Compound & Space group & System & Functional & Remark & Result \\
\hline
wurtzite aluminium nitride & - & O–O complex (ON–ON), charge -1, spin 1/2, about C1 symmetry, nucleus: Al with 3 N at 1.94 to 1.98 Å and 1 Al at 2.54 Å, 3.0 Å from the atom with the most spin & PBEsol on HSE06 geometries & this charge is never the stable one & quadrupole coupling eQVzz/h of ²⁷Al -8.65 MHz; net spin on the atom (in its Voronoi cell) 0.150 electrons \\
α-aluminum(III) oxide & R-3c, rhombohedral & Y–vacancy complex (YAl–VAl), charge 0, spin 1/2, about C1 symmetry, nucleus: Al with 6 O at 1.83 to 1.98 Å, 1.98 Å from the atom with the most spin & DFT-HSE06 & a lower, rearranged state exists & quadrupole coupling eQVzz/h of ²⁷Al 5.45 MHz; field-gradient asymmetry η 0.56; net spin on the atom (in its Voronoi cell) -0.006 electrons; net s spin on the atom (in its PAW sphere) -0.001 electrons; net p spin on the atom (in its PAW sphere) -0.003 electrons; net d spin on the atom (in its PAW sphere) -0.002 electrons \\